crystal  space group  case  functional  remark  result
bulk HfF4  C2/c  etch reaction HfF4(s) + CH3OH(g) → HfF3(OCH3)(g) + HF(g)  rev-vdW-DF2//r2SCAN+rVV10  only r2SCAN+rVV10 has a lab check's verdict  net reaction energy per atom removed 2.31 eV
otherwise H-covered Si(001) with a (2×1) reconstruction  -  reaction AsH3(g) → AsH2* + H* (dissociative adsorption) at the two atoms of one dimer (bare Ge and bare Ge), A = 2.36 nm² per surface cell  transition-state theory on ωB97M-V//r2SCAN+rVV10 with a CCSD(T) cluster correction  r2SCAN+rVV10 missed its lab check on barriers  log10 of the gas-surface reaction rate in s⁻¹ per free site at a reactant gas pressure of 1 Torr and 400 °C 2.2; log10 of the gas-surface reaction rate in s⁻¹ per free site at a reactant gas pressure of 1 Torr and 600 °C 2.3; log10 of the gas-surface reaction rate in s⁻¹ per free site at a reactant gas pressure of 1 Torr and 800 °C 2.4; log10 of the gas-surface reaction rate in s⁻¹ per free site at a reactant gas pressure of 1 Torr and 1000 °C 2.5; log10 of the rate coefficient in s⁻¹ for crossing the barrier out of the adsorbed state at 400 °C 7.2; log10 of the rate coefficient in s⁻¹ for crossing the barrier out of the adsorbed state at 600 °C 8.3
asymmetric 96° grain boundary (1 -13 4)/(-1 5 5) in C49 ZrSi2  -  -  r²SCAN  -  site-to-nucleus distance of the largest interstitial site 2.29 Å
*CH$_2$CHC → *CHCHC + *H over Ir(111)  -  -  harmonic transition-state theory on RPBE//rev-vdW-DF2  -  lg(k$_{fwd}$/s⁻¹) at 200 °C 5.8; lg(k$_{fwd}$/s⁻¹) at 300 °C 7.1; lg(k$_{fwd}$/s⁻¹) at 400 °C 8.0; log10 of the site-normalized backward rate constant in s⁻¹ at unit coverages, 300 °C 7.6